DFT results

ZnTe (#216), diffusion of interstitial B, zinc-blende, q = -1 by HSE => E_mig for 3D diffusion 0.78 eV
In2O3, diffusion of interstitial Mn, bixbyite, q = +2, unpaired electrons: 5 by RPA+ on r2SCAN's orbitals (remark: this method missed its lab check) => barrier to long-range migration in 3D 0.91 eV